First-principles data

D019 Ni3Sn was studied in DFT (r2SCAN) (remark: not checked against measurements), where its electron-phonon coupling constant λ equals 0.161, its transport electron-phonon coupling constant λ_tr (along a) equals 0.169, its transport electron-phonon coupling constant λ_tr (along c) equals 0.169 and its logarithmic average phonon energy ω_log equals 17.9 meV. Within r2SCAN+rVV10//rev-vdW-DF2, O3 adsorbed on Rh(211) (remark: the same calculation in rev-vdW-DF2 missed its lab check; some starts fell apart, so it may be short-lived; the slab's lower magnetic state isn't used) is found to have an adsorption energy (negative if bound) of -3.37 eV and a formation energy (against H2O(g) and H2(g)) of 5.89 eV. Within transition-state theory on optB88-vdW//r2SCAN+rVV10, HfCl4 adsorbed on a full inhibitor layer of 1,2,4-triazole (bound by triazole → C2H2N3* + ½ H2; 5.4 per nm²), less one molecule per cell, on bare (111) face of copper (1.48 nm² of surface per supercell) (remark: not checked against measurements; the inhibitors move aside, over an unknown barrier; with estimated vibrations) is found to have a Arrhenius activation energy of molecular desorption (250 °C) of 1.63 eV, a log10 of the rate constant of molecular desorption in s⁻¹ (150 °C) of -2.6, a log10 of the rate constant of molecular desorption in s⁻¹ (250 °C) of 1.1 and a log10 of the rate constant of molecular desorption in s⁻¹ (350 °C) of 3.6. Within transition-state theory on r2SCAN+rVV10, the reaction OH* + Hacac → acac* + H2O (Hacac = acetylacetone (enol)) on amorphous Al2O3 film surface with an areal OH density of 7.2/nm² (cell footprint 1.11 nm², gas pressure set to 10 Pa) (remark: this method missed its lab check on sticking probabilities; one patch of a glass that a learned potential made; other bonds change too; the slab has a lower form) is found to have a log10 of the net rate per site in s⁻¹, ignoring competing reactions (150 °C) of 3.7, a log10 of the net rate per site in s⁻¹, ignoring competing reactions (250 °C) of 4.1, a log10 of the net rate per site in s⁻¹, ignoring competing reactions (350 °C) of 3.8 and a log10 of the net rate per site in s⁻¹, ignoring competing reactions (450 °C) of 3.3. the SiH3N(CH3)2–MoSi2(110) adsorption system (tetragonal substrate, molybdenum/silicon surface termination) was studied in optB88-vdW//rev-vdW-DF2 (remark: the same calculation in rev-vdW-DF2 missed its lab check; some starts fell apart, so it may be short-lived), where its adsorption energy (negative if bound) equals -1.71 eV and its formation energy (against CH4(g), NH3(g), SiH4(g) and H2(g)) equals -0.13 eV. The band of the Si-H stretch of SiH bonded to three Ge (one mode per cell) at the reacting site before the step Si-H* + SiMe3(NMe2) → Si-SiMe3* + HNMe2 on H:Si0.5Ge0.5(100)-2×1 with both atoms of every dimer singly H-terminated (computational cell 1.2 nm² in area) was studied in r2SCAN+rVV10 (remark: one random arrangement of the alloy), where its mean length of the stretching bonds equals 1.492 Å and its Cartesian force constant between the bond's two atoms (along the bond) equals 16.3 eV/Å². the decomposition of surface-bound CH2NC to surface-bound CHNC and hydrogen adatom on Mo(111) was studied in harmonic transition-state theory on RPBE//rev-vdW-DF2, where its log10 of the forward rate constant in s⁻¹ (200 °C) equals 10.5, its log10 of the forward rate constant in s⁻¹ (300 °C) equals 10.9, its log10 of the forward rate constant in s⁻¹ (400 °C) equals 11.2 and its log10 of the backward rate constant in s⁻¹ (300 °C, per site at unit coverages) equals 6.2. Within HSE06 on r2SCAN+rVV10 geometries, Sc-doped, O-deficient Pca2_1 ZrO2 with Sc on 6.25% of cation sites and O vacancies on 1.56% (charge-compensating) plus 1.56% (uncompensated) of the O sites (zero stress, single Zr30Sc2O62 SQS, lowest-energy unconstrained switching path found, 32 f.u. reversed) is found to have a calculated band gap (at the transition state) of 2.31 eV. WP2 (space group Cmc21) (r2SCAN structure, axes a < c < b) was studied in DFT (PBEsol), where its product ρλ of resistivity and mean free path (constant mean free path, along a) equals 36.0 ×10⁻¹⁶ Ω m², its product ρλ of resistivity and mean free path (constant mean free path, along b) equals 70.9 ×10⁻¹⁶ Ω m², its product ρλ of resistivity and mean free path (constant mean free path, along c) equals 29.8 ×10⁻¹⁶ Ω m² and its product ρλ of resistivity and mean free path (constant mean free path, from the conductivity's mean over directions) equals 39.8 ×10⁻¹⁶ Ω m². a free-standing (100) film of 4 cation layers cut from antipolar orthorhombic (Pbca) Hf0.5Zr0.5O2 (indexed on a 10.0 × 5.2 × 5.1 Å cell, Hf and Zr in alternate planes, bare) was studied in r2SCAN+rVV10 (remark: not checked against measurements), where its mean bond length of O bound to 2 cations (at the surface) equals 1.98 Å, its mean Bader charge of O bound to 2 cations (at the surface) equals -1.23 e, its mean bond length of O bound to 4 cations (at the surface) equals 2.22 Å and its mean Bader charge of O bound to 4 cations (at the surface) equals -1.37 e. the gas-phase dissociation AsH(OH) → AsH + OH was studied in PBE0-D3(BJ)//ωB97X-D3(BJ) (remark: not checked against measurements), where its bond dissociation energy at 0 K equals 3.21 eV. Within CCSD(T)//ωB97X-D3(BJ), the gas-phase dissociation AlMe(PH3) → Al(PH3) + CH3 (remark: not checked against measurements) is found to have a bond dissociation energy at 0 K of 2.87 eV. Within hybrid DFT (HSE06), a stack of monoclinic HfO2(010) between Mo(110) electrodes with 5.6 more O per nm² (int. 1) (remark: one small model of the interface; this method failed its lab check on electron barriers) is found to have a hole barrier from the Fermi level to the oxide's VBM of 3.96 eV. Al-doped Si3Ge (P-4m2, 3.12% of Ge sites substituted, 3.8×10²⁰ cm⁻³) (ordered alloy, neutral dopants in a periodic supercell, undoped r2SCAN lattice parameters, without SOC) was studied in TASK on r2SCAN geometries (remark: not checked against measurements), where its dopant scattering potential for holes (rms matrix element times cell volume, between states 0.49 Å⁻¹ apart and 0.25 eV from the band edge) equals 32 eV Å³. gaseous ZnMe(vinyl) (name: methyl(vinyl)zinc) was studied in ωB97X-D3(BJ), where its Hirshfeld charge on the Zn atom equals 0.51 e, its Hirshfeld charge on the methyl ligand equals -0.24 e and its Hirshfeld charge on the vinyl ligand equals -0.27 e. the pre-abstraction complex for AlH(CH3)2 + Cl → Al(CH3)2 + HCl (gas phase) (2S+1 = 2) was studied in r2SCAN-D4//ωB97X-D3(BJ) (remark: not checked against measurements), where its enthalpy at 298 K relative to the separated reactants equals -218.2 kJ/mol. Within B2GP-PLYP-D3(BJ)//ωB97X-D3(BJ), the reaction Sc(OH)(g) + e⁻ → Sc⁺(g) + OH(g) + 2e⁻ (remark: not checked against measurements) is found to have a thermochemical threshold energy at 0 K of 11.36 eV. Within optB88-vdW//r2SCAN+rVV10, the reaction O-H* + Ru(tmm)(CO)3 → O-Ru(CO)3(tmm·H)* (Ru(tmm)(CO)3 = tricarbonyl(trimethylenemethane)ruthenium) at a full inhibitor layer of pivalic acid (bound by tBuCOOH + OH* → C5H9O2* + H2O; 2.8 per nm²), less one molecule per cell, on amorphous SiO2 with 4.1 OH per nm² (1.45 nm² cell) (remark: not checked against measurements; one patch of a glass that a learned potential made; the slab has a lower form) is found to have a reaction energy (from the separated reactants to the adsorbed products) of -0.73 eV. the gas-phase dissociative ionization e⁻ + Hf(NMe2)3(OiPr) → Hf(NMe2)2(OiPr)⁺ + NMe2 + 2 e⁻ was studied in B2GP-PLYP-D3(BJ)//ωB97X-D3(BJ) (remark: not checked against measurements), where its thermochemical threshold energy at 0 K equals 9.47 eV. Within optB88-vdW//rev-vdW-DF2, the reaction AlH2(Cp)* → AlH(Cp)* + H* on Al/Co-terminated CoAl(110) (remark: this method puts whole depositions too far uphill) is found to have a reaction energy (each species adsorbed separately) of 0.01 eV. The reaction HexSH → SH* + C6H13* (HexSH = hexanethiol) on TiN(100) (clean surface) (cell footprint 1.16 nm², gas pressure set to 10 Pa) was studied in transition-state theory on r2SCAN+rVV10 (remark: this method missed its lab check on sticking probabilities; crowded by its periodic images; with estimated vibrations), where its log10 of the prefactor of the reaction from the adsorbed state in s⁻¹ (250 °C) equals 12.8 and its log10 of the rate constant of the reaction from the adsorbed state in s⁻¹ (250 °C) equals 4.0. Within HSE06 ΔSCF on r2SCAN geometries, a Ga atom (neighbours O at 1.88, 1.90, 1.98 and 2.01 Å; H at 1.67 Å; nearest metal Ga at 2.95 Å; 1.67 Å from the defect) at an O vacancy holding one H (charge -1; as H on metal; the missing O was bonded to 1 In and 3 Ga; nearest metals Ga at 1.5 Å, Ga at 2.1 Å, Ga at 2.1 Å, In at 2.3 Å and In at 3.5 Å) in amorphous oxide of In and Ga in the atomic ratio 1:5 (remark: not checked against measurements; a learned potential made the glass; metals trap two of the electrons, and in HSE06 such forms are almost never as stable as charge +1; without the cell's charged background, about 0.2 eV higher per unit of positive charge) is found to have a core-level Ga 2p binding-energy shift (relative to its element's mean in the defect-free film) of -0.39 eV. wurtzite GaN with Sc on 50% of the cation sites ((0001) film at -2% biaxial strain, one quasi-random Ga24Sc24N48 cell, single domain) was studied in DFT-LDA (remark: the same calculation in r2SCAN+rVV10 missed its lab check), where its piezoelectric constant d33,f of a clamped film (along its normal) equals 10.40 pm/V. the boron–niobium neutral-atom pair in isolation (lowest-energy electronic solution found, classical scattering integral over the repulsive part of the pair potential, B impact on Nb at rest, energy as E_lab) was studied in scalar-relativistic r2SCAN (remark: not checked against measurements), where its nuclear stopping cross section (at 112 eV) equals 49.1 eV Å², its nuclear stopping cross section (at 335 eV) equals 83.8 eV Å², its nuclear stopping cross section (at 1116 eV) equals 126 eV Å² and its nuclear stopping cross section (at 3349 eV) equals 160 eV Å². a (011) twin in NiSi (MnP prototype) was studied in DFT (PBEsol) (remark: not checked against measurements), where its grain boundary energy equals 0.291 J/m². direct dissociation of CF* to adsorbed C and adsorbed F over W(110) was studied in optB88-vdW//rev-vdW-DF2 (remark: not checked against measurements), where its reaction energy (each species adsorbed separately) equals -1.34 eV. Within DFT (r2SCAN), substitutional Si on the Al site at the Σ3 (111)[1-10] symmetric tilt grain boundary of CsCl-type RhAl (substitutional at the most compressed Al site, one solute per 0.61 nm²) (remark: not checked against measurements) is found to have a segregation energy from a substitutional site in bulk RhAl (negative if bound) of -0.12 eV. Within optB88-vdW, AlMeCl2 adsorbed on bare C54-TiSi2(001) (molecularly adsorbed at 0.64 per nm²) (remark: not checked against measurements; the thin slab distorts; counts from the monomer, though the vapour can be largely dimers; the surface is metastable, as it has a lower form; at best metastable, as a reacted form is lower in r2SCAN+rVV10) is found to have an adsorption energy (negative if bound) of -2.56 eV. atomic C adsorbed on Ru(10-15) was studied in rev-vdW-DF2 (remark: this method missed its lab check), where its formation energy (against CH4(g) and H2(g)) equals 1.03 eV. Within r2SCAN+rVV10, amorphous HfO2 with 7.5 HF nm⁻² adsorbed on the clean surface (periodic surface cell, 1.20 nm² in area) (remark: a rebuilt layer, which a real surface needn't reach; one patch of a glass that a learned potential made) is found to have a mean Bader charge before the modification (lifted surface Hf bonded to 4 F of the added atoms) of 2.66 e, a mean Bader charge after the modification (lifted surface Hf bonded to 4 F of the added atoms) of 2.85 e, a mean length of the intact back bonds to O before the modification (lifted surface Hf bonded to 4 F of the added atoms) of 1.999 Å and a mean length of the intact back bonds to O after the modification (lifted surface Hf bonded to 4 F of the added atoms) of 2.200 Å. Within HSE06 (partly with r2SCAN force constants) + T-matrix and Boltzmann transport, a B-for-O substitution (BO) in rock-salt magnesium monoxide (1×10²⁰ cm⁻³ defects in the +3 charge state, B displaced on relaxation into an interstitial–vacancy-like pair, without phonon–carrier scattering) (remark: the same calculation in r2SCAN missed its lab check on dopants that give free carriers; the defect's scattering is probably a little low) is found to have a lattice thermal conductivity at 300 K (with only the defect's force-constant change) of 35.2 W/(m K). Within HSE06 on r2SCAN geometries, an In atom (bonded to 5 O; 3.62 Å from the defect) at an O vacancy (charge +2; the missing O was bonded to 1 Ga and 2 Zn; nearest metals Ga at 2.0 Å, Zn at 2.1 Å, Zn at 2.7 Å, Ga at 3.1 Å and Ga at 3.1 Å) in amorphous InGaZnO4 quenched at 3 K/ps (remark: such values missed their lab check, which had only other elements; a learned potential made the glass; the structure isn't a minimum in HSE06; includes a lasting rearrangement of the glass) is found to have a quadrupole coupling C_Q of ¹¹⁵In of -303 MHz.